According to HSE06, CaB6N6Cl2 (space group P3, no. 143) has a calculated lowest direct bandgap of 4.83 eV.

At the HSE06 level, BaCrS2 (space group P4/nmm, no. 129) shows a calculated lowest direct bandgap of 1.14 eV.

According to HSE06, Li3WO3N (space group P6_3mc, no. 186) has a calculated lowest direct bandgap of 5.95 eV and a calculated band gap including spin-orbit coupling of 5.66 eV.

At the HSE06 level, Li2ZnO2 (space group P-4m2, no. 115) shows a calculated lowest direct bandgap of 4.51 eV.

According to HSE06, Ba2HfO4 (space group I4/mmm, no. 139) has a calculated lowest direct bandgap of 5.07 eV, a D_calc of 7.36 g cm⁻³ and a ΔE vs. competing phases of -11 meV/atom.

According to HSE06, ordered Na0.5Li2.5Sb (space group R3m, no. 160) has a calculated lowest direct bandgap of 1.71 eV.

According to HSE06, LaOBr3 (space group P21) has a calculated lowest direct bandgap of 2.78 eV.

At the HSE06+D3 level, Y2ThC2Br2 (space group R-3m, no. 166) shows a calculated lowest direct bandgap of 0.35 eV, a D_calc of 6.48 g cm⁻³ and a ΔE vs. competing phases of 14 meV/atom.

According to HSE06, TlAsF6 (space group R-3, no. 148) has a calculated lowest direct bandgap of 6.18 eV.

At the r2SCAN+rVV10 level, KPH2S4 (space group Fdd2) shows a calculated lowest direct bandgap of 3.11 eV.

According to HSE06, (NF4)(BrF4) (space group I-4) has a calculated lowest direct bandgap of 4.64 eV.

At the HSE06 level, Na2LiSbSe3 (space group P2_12_12_1, no. 19) shows a calculated lowest direct bandgap of 2.73 eV.

At the HSE06 level, RbSCN (space group Pbcm, no. 57) shows a calculated lowest direct bandgap of 5.35 eV.

In experiments on SnSe (orthorhombic, Pnma), the smallest direct gap is 1.2 eV (300 K). According to HSE06, SnSe (space group Pmn21) has a calculated lowest direct bandgap of 1.49 eV.

At the r2SCAN+rVV10 level, TaO2(ClO2) (space group P21) shows a calculated lowest direct bandgap of 2.62 eV.

According to r2SCAN+rVV10, GeIr2Se2S (space group Pc, no. 7) has a calculated lowest direct bandgap of 0.48 eV.

At the HSE06 level, Na2SrO2 (space group P-3m1, no. 164) shows a calculated lowest direct bandgap of 4.34 eV.

At the HSE06 level, KSnAs (space group P6_3mc, no. 186) shows a calculated lowest direct bandgap of 0.92 eV.

At the HSE06 level, Ag2PtCl6 (space group P-31m, no. 162) shows a calculated lowest direct bandgap of 2.18 eV.

According to HSE06, Na4BaAs2 (space group R-3m, no. 166) has a calculated lowest direct bandgap of 1.28 eV.

At the r2SCAN+rVV10 level, LiCuZrS3 (space group Cmc2_1, no. 36) shows a calculated lowest direct bandgap of 0.80 eV.

According to HSE06, Cu2SiSeS2 (space group Imm2, no. 44) has a calculated lowest direct bandgap of 1.34 eV.

At the optB86b-vdW level, AlPS4 (space group P-42m, no. 111) shows a calculated lowest direct bandgap of 1.90 eV.

According to HSE06, IrSbS (space group Pmn2_1, no. 31) has a calculated lowest direct bandgap of 2.41 eV.